Simulation summary

hybrid DFT (HSE06) gives the Si–N complex (Si_Hf–N_O) in hafnon (HfSiO4) (energetically preferred configuration in each charge state) (remark: the supercell may bias an open shell's anisotropy; a charge isn't stable at this strain; not checked against measurements) a (+1/0) charge transition level above the VBM at +1% strain under uniaxial stress along [100], most favorable defect orientation of 2.528 eV.